Calculated properties

Formula	Case	Functional	Remark	Initial-state chemical shift of the Zn 1s binding energy from its mean in the defect-free film [eV]	Zn 1s binding energy shift without final-state effects, relative to the same atom in the absence of the defect [eV]
amorphous Ga-Zn-O with Ga:Zn = 1:5	Zn atom (bonded to 4 O; 3.92 Å from the defect) at an O vacancy (charge 0; the missing O was bonded to 1 Ga and 3 Zn; nearest metals Zn at 1.4 Å, Zn at 1.8 Å, Zn at 1.9 Å, Ga at 3.0 Å and Zn at 3.4 Å)	r2SCAN	not checked against measurements; a learned potential made the glass; includes a lasting rearrangement of the glass; with the core hole its sign may differ	-0.20	-0.16